DFT results

Calculations on the GeCl₄⁺ + NH₃ + 2e⁻ channel in electron ionization of gas-phase GeCl₄(NH₃) with r2SCAN-D4//ωB97X-D3(BJ) (remark: not checked against measurements) yield a thermochemical threshold energy at 0 K of 11.25 eV. With ωB97X-D3(BJ), we obtain for the SiCl(CH₃)₃ + AlCl₃ → SiCl₂(CH₃)₂ + Al(CH₃)Cl₂ ligand-exchange transition state in the gas phase (singlet PES) a Si-C distance (breaking bond) of 2.58 Å, a Si-C Mayer bond order (breaking bond) of 0.34, a Al-Cl distance (breaking bond) of 2.23 Å, a Al-Cl Mayer bond order (breaking bond) of 0.72, a Si-Cl distance (forming bond) of 2.42 Å and a Si-Cl Mayer bond order (forming bond) of 0.55. Calculations on InH₂Br⁺ → Br⁺ + InH₂ in the gas phase with ωB97M-V//ωB97X-D3(BJ) (remark: not checked against measurements) yield a dissociation energy at 0 K of 5.65 eV. Calculations on an O atom (bonded to 1 Ga and 3 Zn at 1.88 to 2.03 Å) in amorphous InGaZnO₄ quenched at 270 K/ps (pristine, quenched model 6) with DFT-r2SCAN (remark: such values missed their lab check; a learned potential made the glass) yield a quadrupole coupling C_Q of ¹⁷O of 2.18 MHz and a field-gradient asymmetry η of 0.33. With optB88-vdW//rev-vdW-DF2, we obtain for the reaction SiBr2* → SiBr* + Br* on Si-terminated hexagonal MoSi2(10-11) (remark: not checked against measurements; the surface itself rearranges) a reaction energy (each species adsorbed separately) of -0.46 eV. With TASK, we obtain for V_O defect in the interface region of a-SiO₂ on a-InGaZnO₄ (6.3 Å deep in a-InGaZnO₄, measured from interface 2) (remark: one site in one model; shallow levels aren't counted; a lower structure may be missing) a stable charge with the Fermi level at the VBM of amorphous InGaZnO4 of 2 e and a stable charge with the Fermi level at the CBM of amorphous InGaZnO4 of 0.00 e. With r2SCAN-D4//ωB97X-D3(BJ), we obtain for the AlCl₃⁻ + PH₃ channel of dissociative attachment to AlCl₃(PH₃) in the gas phase (remark: not checked against measurements) a thermochemical threshold energy at 0 K of -0.66 eV. With DFT-r2SCAN, we obtain for C occupying an interstitial site at the coincidence boundary between Al₃Sc(111) and N-terminated TiN(111) (most favorable segregation site, 1 solute per 0.87 nm², supercell with 1:4 surface cells, rotation angle 0°, in-plane strains in TiN of -3.4% and -3.4%) (remark: an idealized interface, with no sites tried inside the TiN) a shortest C-Al distance from the solute of 2.03 Å, a shortest C-Sc distance from the solute of 2.15 Å, a shortest C-N distance from the solute of 2.59 Å, a Bader charge of the C solute of -3.17 e and a Voronoi volume of the C solute of 9.1 Å³. Calculations on Mg on Ta's site in amorphous Ru37Ta37N26 (mean over sites) with DFT-r2SCAN (remark: not checked against measurements; a learned potential made the glass; only 2 sites gave a value; sites were chosen for an easy hop of the host's atom) yield a binding energy to a neighbouring Ta vacancy (positive if they attract) of -0.16 eV, a barrier to hop into a neighbouring Ta vacancy of 0.49 eV and an activation energy of the vacancy hop relative to Ta's own (barrier difference less binding) of -0.86 eV. With PBEsol + defect scattering theory, we obtain for Co on Si's site in CoSi (P213) (remark: not checked against measurements; only the initial slope, as a whole at.% may add far less; the functionals differ widely) a residual resistivity in the dilute limit of 175 μΩ cm per at.%. With transition-state theory on r2SCAN+rVV10, we obtain for (cyclopentadienyl)tris(dimethylamido)hafnium adsorbed on a full inhibitor layer of butylphosphonic acid (bound by BuPO3H2 + OH* → PC4H10O3* + H2O; 3.3 per nm²) on a-HfO₂ with a surface OH coverage of 6.7 per nm² (cell footprint 1.19 nm², gas pressure set to 10 Pa) (remark: not checked against measurements; one patch of a glass that a learned potential made; with estimated vibrations) a log10 of the equilibrium fractional coverage by the intact molecule, ignoring reactions (250 °C) of -7.9. Calculations on the reaction Ru(PhEt)(Et-chd) → C16H21Ru* + H* (by C-H scission; Ru(PhEt)(Et-chd) = (1-ethyl-1,4-cyclohexadiene)(ethylbenzene)ruthenium) on Cu₂O(100) with a bridging OH density of 5.6 nm⁻², as a model of the native oxide on Cu (1.43 nm² surface unit cell) with rev-vdW-DF2//r2SCAN+rVV10 (remark: r2SCAN+rVV10 missed its lab check on barriers; a lower path may exist; crowded by its periodic images) yield an activation barrier (from the adsorbed state) of 1.57 eV and a transition-state energy (relative to the separated reactants) of 0.67 eV. Calculations on Si substituting for Hf in a TiN(001)/monoclinic HfO₂(010)/TiN(001) stack carrying 7.5 extra O atoms per nm² (3.4 angstrom from the electrode's outer atomic plane at interface no. 1, inside monoclinic HfO₂, bonding partners 7 O, 9.4×10¹³ per square centimetre) with DFT-HSE06 (remark: one site in one model; the defect moves or rebonds away from this site; includes a wider rearrangement of the stack; another form of the defect shifts it differently; only its sign was checked against measurements) yield a shift of the electron barrier (positive if the effective work function rises) of -0.13 eV. Calculations on non-polar orthorhombic (Pbcn) HfO2 with uncompensated vacancies on 4.69% of the O sites (stress-free, Hf32O61 cell) with r2SCAN+rVV10 yield an effective coordination number of Hf of 5.6, a mean bond length of Hf of 2.078 Å, an effective coordination number of O of 2.9 and a mean bond length of O of 2.079 Å. With PBEsol + Landauer transport, we obtain for the Σ13 (431)[-111] symmetric tilt grain boundary in L12 Al3Sc (remark: the same calculation in r2SCAN missed its lab check on pure metals' clean boundaries) a specific resistance of 1.74 fΩ m², a mean electron reflection probability of 49.8 % and a Landauer conductance per area of 0.2861 ×10¹⁵ S/m². Calculations on a free pair of neutral magnesium and antimony atoms (lowest-energy state found, classical scattering from the repulsive branch, as a function of c.m. collision energy) with scalar-relativistic LDA (remark: not checked against measurements) yield a momentum-transfer cross section (at 100 eV) of 3.75 Å², a momentum-transfer cross section (at 300 eV) of 2.26 Å² and a momentum-transfer cross section (at 1000 eV) of 1.13 Å². With r2SCAN ΔSCF, we obtain for a boron–hydrogen defect pair (B(Al)–Hᵢ) in 2H-AlN (charge +1, atom: N with 1 B at 1.53 Å and 3 Al at 1.95 to 1.99 Å, 1.5 Å from the defect) (remark: such values missed their lab check) a core-level N 1s binding-energy shift (relative to the perfect crystal) of 1.37 eV, an initial-state part of the N 1s shift (relative to the perfect crystal) of 1.47 eV and a final-state (screening) part of the N 1s shift (relative to the perfect crystal) of -0.10 eV. With optB88-vdW//rev-vdW-DF2, we obtain for the surface reaction SiClF₂_ads → SiClF_ads + F_ads on NiSi(111), Ni/Si termination (remark: not checked against measurements) a reaction energy (each species adsorbed separately) of -0.32 eV. Calculations on a chromium-on-aluminum substitution (Cr(Al)) in alpha-Al₂O₃ (R-3c, no. 167) (net spin moment: 1 μB for charge +2, 2 μB for charge +1) with DFT-HSE06 (remark: such barriers missed their lab check, and real ones can be far lower) yield a classical capture barrier from the configuration-coordinate curves (hole capture at charge +1) of 0.19 eV and a Marcus capture barrier (hole capture at charge +1) of 0.19 eV. Calculations on a Ge dangling bond (backed by two Ge and one O) with added F near the interface of HfO2 on Ge(001) (0.3 Å into the Ge from interface 2, the lower (001) face of Ge against HfO2) with DFT-HSE06 (remark: one site in one model; the site was built around H, so may be tight; a lower structure may be missing; not checked against measurements) yield a binding energy (positive if bound) relative to interstitial F 7.1 Å into the Ge (Fermi level at the VBM of Ge) of 1.97 eV, a binding energy (positive if bound) relative to interstitial F 7.1 Å into the Ge (Fermi level at mid-gap of Ge) of 1.46 eV and a binding energy (positive if bound) relative to interstitial F 7.1 Å into the Ge (Fermi level at the CBM of Ge) of 0.79 eV. Calculations on a surface Mo atom (bonded to 2 O and 10 Mo, and to F of the adsorbate; 1.1 Å below the adsorbate-free surface's top heavy atom; one of 2 alike) beside reacted F2 (split into 2 × F (on Mo)) on O(2×1)/Mo(110) with threefold-hollow adsorption at θ_O = 0.5 (areal coverage of 0.89 per square nanometer) with RPBE ΔSCF on r2SCAN+rVV10 geometries (remark: its lab check passed, but had no case like this; other products may be lower) yield a core-level Mo 3d5/2 binding energy (from the Fermi level, calibrated to one measured line) of 228.34 eV and a core-level Mo 3d5/2 binding-energy shift (relative to the substrate's own line) of 0.44 eV. With PBE0-D3(BJ)/SMD//B3LYP-D4, we obtain for the aqueous cleavage of the Si-Si bond of SiH3-SiH3 (a cluster model of silicon) by water (helped by ethylenediamine) (associative pathway, 3 additional explicit waters, etchant concentration 1 mol/L) (remark: this method missed its lab check) a Gibbs energy of the reactant complex relative to the separated reactants (25 °C) of 31.8 kJ/mol, a Gibbs energy of the first transition state relative to the separated reactants (Si-O forms and H transfer, 25 °C) of 66.5 kJ/mol, a Gibbs energy of the first intermediate relative to the separated reactants (adduct, 25 °C) of 61.5 kJ/mol, a Gibbs energy of the second transition state relative to the separated reactants (Si-Si breaks, 25 °C) of 66.3 kJ/mol, a Gibbs energy of the second intermediate relative to the separated reactants (with the bond broken and a new group on the center, 25 °C) of 51.6 kJ/mol and a Gibbs energy of the third intermediate relative to the separated reactants (with the bond broken and a new group on the center, 25 °C) of 50.5 kJ/mol. Calculations on the reaction O-H* + Hf(NMe2)4 → O-Hf(NMe2)3* + HNMe2 (Hf(NMe2)4 = tetrakis(dimethylamido)hafnium) at a full inhibitor layer of 1,2,4-triazole (bound by triazole + OH* → C2H2N3* + H2O; 3.4 per nm²) on a-SiO₂ with a surface OH coverage of 4.1 per nm² (1.45 nm² surface unit cell) with rev-vdW-DF2//r2SCAN+rVV10 (remark: not checked against measurements; one patch of a glass that a learned potential made; other bonds change too; the slab has a lower form) yield a reaction energy (from the separated reactants to the adsorbed products) of -1.67 eV and a reaction energy (from the separated reactants to the separated products) of -1.26 eV. With optB88-vdW on rev-vdW-DF2 geometries, we obtain for an ordered monolayer of the thiol C12H23F3S (R-SH → RS* + ½ H2, R = 12,12,12-trifluorododecyl) on clean Cu(100) single-crystal surface (3.16 molecules/nm², 1 per cell) (remark: not checked against measurements; noisy by about 0.05 eV) a work function of the uncoated surface of 4.85 eV.